formula  space group  case  theory  remark  result
Si  Fd-3m  N on Si's site at the extrinsic stacking fault on (111), charge 0, with its carrier, as in a heavily doped crystal, relative to its site in the bulk  HSE06 on r2SCAN geometries (VASP)  not checked against measurements; the cell has little or no gap  segregation energy in a cubic-stacked layer 1.2 Å from the fault centre -0.057 eV; site energy at 2.0 Å from the fault center (hexagonal stacking) -0.002 eV; segregation energy in a cubic-stacked layer 5.1 Å from the fault centre -0.067 eV
SiC  P63mc  O on Si's site at the quadruple Shockley stacking fault (4,4) on (0001), 4H polytype, Zhdanov numbers counted towards the Si face, charge 0, relative to its hexagonal site in the bulk  HSE06 on r2SCAN geometries (VASP)  not checked against measurements  site energy at 0.9 Å from the fault center toward the anion face (hexagonal stacking) -0.008 eV; site energy at 1.6 Å from the fault center toward the cation face (cubic stacking) -0.008 eV
cubic Rh  Fm-3m  foreign Si atom on the (111) crystal face, unreconstructed, with the B step (close-packed, with a triangular microfacet), on the vicinal (332) surface with terraces 12.3 Å wide, one Si per 8.0 Å of step, relative to Si in place of a top-layer Rh atom in the terrace's middle  r2SCAN+rVV10 on rescaled PBEsol geometries  not checked against measurements; run without spin, though the metal is nearly magnetic  substitutional site energy at a step-edge Rh position -0.42 eV; E_site (solute replacing top-layer Rh at the step foot) 0.30 eV; site energy as a step-attached adatom (extra Rh atom referenced to the bulk) -0.11 eV; relative energy of the adatom-on-terrace configuration (additional Rh atom taken at the bulk energy per atom) 0.71 eV
cubic AlN  F-43m  substitutional C on the Al site at the (111) intrinsic stacking fault, charge +1, relative to its site in the bulk on the polar fault's lower-energy side  HSE06 on r2SCAN geometries (VASP)  not checked against measurements; uncertain by about 0.02 eV from the potential step across the fault  site energy ΔE in a hexagonal (h) stacking environment, 0.3 Å from the centre of the planar defect towards the cation-terminated face 0.153 eV; site energy at 2.2 Å from the fault center toward the anion face (hexagonal stacking) 0.389 eV; site energy at 2.8 Å from the fault center toward the cation face (cubic stacking) 0.016 eV